DFT results

cubic WIr3 (Pm-3m), neutral iridium-on-tungsten antisite defect, in the tungsten-rich limit, using a cell of 32 atoms by HSE06 (remark: doubtful: it includes the strain energy of another functional's geometry) => defect formation enthalpy ΔHf 1.57 eV
MgCu4Sn-type MgPrNi4, neutral nickel-on-magnesium antisite defect, 24-atom simulation cell, with respect to the elemental phases by PET-OMat-S (machine-learned potential) => defect formation enthalpy ΔHf 1.18 eV